- La6CaTe8 [I4/mmm], neutral interstitial hydrogen (H_{i}), 30-atom host supercell: r²SCAN+SOC (remark: doubtful) D(E) averaged from about 0.4 eV below to about 0.4 eV above E_F 0.407 states/eV per atom
- FeY7I12 [R-3]: r2SCAN theoretical energy of the lowest unoccupied state relative to the highest occupied state 0.098 eV, theoretical widest gap in the density of states around E_F 0.205 eV
- CrN2(11-20) [P-6m2], film 9.4 angstroms in thickness: PBEsol largest local spin magnetic moment μ_spin 1.790 μ_B
- Ce3AlN [Pm-3m], Pb substituting for Al, 1 in 7: PBEsol lattice constant a 4.800 angstrom, mean dopant–neighbour distance over the 12 closest atoms 3.430 angstrom, volumetric strain based on volume per atom 0.615 %
- Ta2Fe3Co [P63/mmc]: HSE06 D(E) averaged from about 0.4 eV below to about 0.4 eV above E_F 0.559 states/eV per atom, spin polarization ratio near the Fermi energy 47.52 %, largest local spin magnetic moment μ_spin 3.081 μ_B
- Mn2TaGe [P4/mmm]: PBEsol bulk modulus K 238 GPa
- AuAgS2(010) [C2/m], film 3.6 angstroms in thickness: PBEsol specific surface energy 0.5 J/m2
- Ni3Pt4TiSi8 [Pm]: LDA D(E) averaged from about 0.4 eV below to about 0.4 eV above E_F 0.429 states/eV per atom
- In4CdP4Se(11-20) [R3m], film 4.2 angstroms in thickness: r2SCAN specific surface energy 0.5 J/m2
- B2 RuTi [Pm-3m], iron-for-ruthenium substitution (FeRu), site fraction 1/16: r2SCAN substitution energy 1.3 eV
- double perovskite BiLuSr2O6(010), film 11.9 angstroms in thickness: r²SCAN+D4 specific surface energy 1.4 J/m2
- Ag4La5 [C2/m]: PET-OMat-S (machine-learned potential) average volume per atom 30 A^3/atom
- Zn2CoSc3(110) [P4/mmm], film 4.5 angstroms in thickness: BEEF-vdW net spin moment 0.0 μ_B/atom
- La2AlSi [Pmc21]: OFR2 (remark: doubtful: it includes the strain energy of another functional's geometry) enthalpy of formation -0.6 eV atom⁻¹
- Sn5AgSb4 [I4/mmm]: PET-MAD-S 1.6 (machine-learned potential) average volume per atom 28 A^3/atom
- NiRhMo2 [I4/mmm]: LDA Debye temperature from elastic constants 475.8 K
- zinc-blende InP [F-43m], nickel-for-indium substitution (NiIn), site fraction 1/16: DD-PBE0 (remark: doubtful: the moment doesn't fit the electron count, so bands are partly filled on this k-mesh) theoretical widest gap in the density of states around E_F 0.361 eV, theoretical energy of the lowest unoccupied state relative to the highest occupied state 0.000 eV, total magnetic moment per cell 0.750 μ_B, largest local spin magnetic moment μ_spin 0.584 μ_B; vs lab value: undoped InP (zincblende, F-43m): band gap 1.34 eV (300 K, direct)
- UCs2I5Br [I4mm]: PET-OMat-S (machine-learned potential) average volume per atom 50 A^3/atom
- SnPbK2As2 [P3m1]: BLYP bulk modulus K 18 GPa
- Ti3C2O [C2/m], neutral C vacancy (site 3 of 3), 36-atom cell, from the pure elements: rev-vdW-DF2 (remark: doubtful: it includes the strain energy of another functional's geometry) E_form 2.0 eV
- CdI2-type SiS2, two-dimensional (2D) nanosheet, 3 ML: r²SCAN+rVV10 ionization energy 6.8 eV
- SnWS2Te2 [Cm]: optB88-vdW (remark: doubtful: it includes the strain energy of another functional's geometry) enthalpy of formation -0.2 eV atom⁻¹
- Fe2ErB2 [I4/mmm]: PBEsol+SOC theoretical band gap E_g 0.0 eV
- face-centered cubic Pt, substitutional bismuth (BiPt), site fraction 1/27: r2SCAN (remark: doubtful) substitution energy 0.4 eV